At the DFT (r2SCAN) level, Mo_i in amorphous ZrO2 (charge +6, mean over cells' lowest sites) (remark: this method missed its lab check; a learned potential made the glass) shows a nearest-neighbour distance from Mo of 1.80 Å.
At the DFT (r2SCAN) level, Mo substituting for Si at the 30° Shockley partial in Si (silicon) (space group Fd-3m, No. 227) (Burgers vector 1/6⟨112⟩, line along ⟨110⟩, glide plane (111), core structure: glide set, with its core atoms paired along the line, one defect per 15.4 Å of line) shows a dNN(Mo), bulk, q = 0 of 2.45 Å, a Löwdin atomic charge on Mo in the bulk (q = 0) of 0.42 e, a local magnetic moment of Mo in the bulk host, charge state 0 (Hirshfeld partitioning) of 1.62 μ_B and a ΔV_rel (bulk, q = 0) of 5.9 Å³.
According to DFT (r2SCAN), an extra Mo atom in amorphous sp²-bonded BN (charge +3, mean over cells' lowest sites) (remark: this method missed its lab check; the glass is a bond-switching model; the guest binds to a flaw of the glass in some cells) has a nearest-neighbour distance from Mo of 2.01 Å.
At the DFT (r2SCAN) level, Mo_i in amorphous Sc2O3 (charge +4, mean over cells' lowest sites) (remark: this method missed its lab check; a learned potential made the glass) shows a nearest-neighbour distance from Mo of 1.99 Å.